First-principles data

| crystal | space group | system | functional | average outward displacement of the defect's nearest neighbors [Å] | displacement d_max of the most displaced host atom [Å] |
|---|---|---|---|---|---|
| Rh4Sn5 | Fmmm | neutral Sn-on-Rh antisite (site 3 of 3), 36-atom cell | r2SCAN meta-GGA | 0.101 | 0.250 |
| Ni3Pt | I4/mmm | V(Ni)× center (site 3 of 3), 32-atom supercell | r2SCAN meta-GGA | -0.020 | 0.039 |
| Cu7GaAl4 | P-1 | neutral Al vacancy (next to 3 Al, 8 Cu and 1 Ga), 24-atom cell | r2SCAN meta-GGA | -0.037 | 0.258 |
| Fe6GaN2Ni | Fm-3m | Ni(Ga)× center, 40-atom supercell | r2SCAN meta-GGA | -0.021 | 0.021 |
| Ga2NbV2 | P4/mbm | neutral vanadium-on-niobium antisite, 30-atom supercell | r2SCAN meta-GGA | -0.021 | 0.049 |
| Cl8NSc5 | C2/m | V(Sc)× center (6-fold site), 28-atom supercell | r2SCAN meta-GGA | 0.097 | 0.176 |
| NiSi3Zr2 | Fmmm | Ni(Si)× center (site 2 of 2), 24-atom supercell | r2SCAN meta-GGA | -0.048 | 0.094 |
| Al2Ir2MnNiTi2 | P-4m2 | Mn(Ir)× center (site 2 of 2), 32-atom supercell | DFT (PBEsol) | -0.050 | 0.067 |